First-principles data

compound, symmetry, case, method, remark, E_vac − E_CBM [eV]
Ba3SiO, Imma, "(121) surface, ending in 2 Ba over Ba, from the bulk band edges", r2SCAN+rVV10, "The ionisation energy lies outside the usual range, so it may be wrong", 1.42
O6 Sr1 Ta2 (010) surface, C2/m, "terminated by O6 Sr1 Ta2 over O6 Sr1 Ta2, from the bulk band edges", DFT-HSE06, -, 1.92